According to PET-OMat-S (machine-learned potential), AuInTe4 (C2/m) (+3% biaxial strain in the (001) plane) (remark: doubtful: the cell's symmetry or starting geometry may have kept it from a lower structure) has a strain energy Es of 44.69 meV/atom and an average in-plane stress (tensile positive) of 2.278 GPa. At the MACE-MPA-0 (machine-learned potential) level, AlInO6W (P-31c) (+3% biaxial strain in the (0001) plane) shows a strain energy Es of 20.78 meV/atom and an average in-plane stress (tensile positive) of 9.347 GPa. At the r2SCAN level, AgInTe2 (I-42m) (+0.5% biaxial strain in the (110) plane) shows a strain energy Es of 0.256 meV/atom and an average in-plane stress (tensile positive) of 0.232 GPa. According to r2SCAN, AlIn4N5 (R3m) (-4.5% uniaxial strain along [1-100], other dimensions held) has a strain energy Es of 23.43 meV/atom and a longitudinal stress in uniaxial tension (+) or compression (−) of -11.66 GPa. According to r2SCAN, L12-ordered NiPt3 (+6.75% shear strain between [110] and [001]) (remark: doubtful: the cells may be in different spin or electronic states, so their differences needn't come from the stated change) has a strain energy Es of 12.11 meV/atom. At the optB88-vdW level, RbAu3Si (R3m) (+1.5% biaxial strain in the (11-20) plane) shows a strain energy Es of 2.638 meV/atom and an average in-plane stress (tensile positive) of 1.151 GPa. According to r2SCAN, Al3As2P (Imm2) (-3% biaxial strain in the (001) plane) has a strain energy Es of 16.74 meV/atom and an average in-plane stress (tensile positive) of -4.189 GPa. At the r2SCAN level, Zn2TeSe (Cm) (+0.8% biaxial strain in the (001) plane) shows a strain energy Es of 0.337 meV/atom and an average in-plane stress (tensile positive) of 0.263 GPa.